Simulation summary

formula & space group & functional & result \\
\hline
Pr6Fe13Au & I4/mcm & r²SCAN & DOS at E$_{F}$ 0.84 per eV per atom \\
β-LaSc3(BO3)4 & R32 & r²SCAN & average Bader volume of La 18.6 Å^3; average Bader volume of Sc 8.4 Å^3; average Bader volume of B 1.5 Å^3; average Bader volume of O 14.4 Å^3 \\